Simulation summary

formula & space group & system & functional & result \\
\hline
MgZnSi2As4 & I-4 & - & r²SCAN & density 4.12 g/cm³; decomposition energy ΔE$_d$ (compound minus competing phases) 14 meV atom⁻¹; energy of cohesion 3.34 eV/atom \\
Ca$_2$Sb$_2$Te$_2$S$_3$ & P$\bar{3}$m1 & - & HSE06+D3 & heat of formation -1.17 eV/atom \\
half-Heusler SnAuMg & - & (211) face & r²SCAN & E$_{surf}$ 0.96 J/m2 \\
intermetallic Ba$_2$CuAu & P6$_3$/mmc & - & r²SCAN & bulk modulus 19 GPa \\
SrAgP & P63/mmc & - & r2SCAN+rVV10 & density 5.46 g/cm³; decomposition energy ΔE$_d$ (compound minus competing phases) -53 meV atom⁻¹; energy of cohesion 3.78 eV/atom \\
TaON & Pca2$_1$ & - & r2SCANh & low-frequency dielectric constant 28.3 \\
CaNi2O4 & P2/c & - & r²SCAN & volume 11.2 Å3/atom \\
calcium thorium vanadium oxide CaThV$_2$O$_8$ & I$\bar{4}$ & - & PBEsol & heat of formation -3.01 eV/atom \\